Simulation summary

DFT-LDA gives vanadium cadmium bromide (VCdBr<sub>4</sub>) (space group C2/m) (up-up-down spin configuration) a net moment of 0.17 μB per atom.
PBEsol+SOC gives WMnFeAl (space group F-43m) a density of states within about 0.2 eV of the Fermi level of 0.256 states/eV per atom.